Computed values

Compound; System; Functional; Remark; QCC C_Q for In-115 [MHz]
amorphous In-Zn-O with In:Zn = 1:2; "In atom (bonded to 5 O; 2.65 Å from the defect) at an O vacancy holding two H (charge +2; as one H on metal and a hydroxyl; the missing O was bonded to 2 In and 2 Zn; nearest metals In at 2.1 Å, Zn at 2.1 Å, Zn at 2.4 Å, In at 2.8 Å and Zn at 3.0 Å)"; HSE06 on r²SCAN geometries; "such values missed their lab check, which had only other elements; a learned potential made the glass"; -304